DFT results

compound & case & theory & remark & result \\
\hline
amorphous Al2O3 with 7.2 OH per nm² & reaction Mo(CO)6 → Mo(CO)5* + CO at a full inhibitor layer of trichloro(propyl)silane (bound by Si(nPr)Cl3 + H* → SiC3H7Cl2* + HCl; 2.7 per nm²), less one molecule per cell,, 1.11 nm² cell & r²SCAN+rVV10 & an unconfirmed saddle; one patch of a glass that a learned potential made; the slab has a lower form & reacting Mo-O distance at the transition state 2.78 Å; reacting Mo-C distance at the transition state 2.90 Å \\
amorphous SiO$_{2}$ with 4.1×10¹⁴ OH/cm² & reaction MoOF4 → MoOF3* + F* at a full inhibitor layer of bis(dimethylamino)dimethylsilane (bound by SiMe2(NMe2)2 + H* → SiC4H12N* + C2H7N; 2.1 per nm²), less one molecule per cell,, 1.45 nm² cell & r²SCAN+rVV10 & one patch of a glass that a learned potential made; the reference layer relaxed to a lower form; the slab has a lower form & reacting Mo-O distance at the transition state 1.93 Å; reacting F-Si distance at the transition state 1.65 Å; reacting Mo-F distance at the transition state 2.41 Å; reacting O-Si distance at the transition state 2.38 Å \\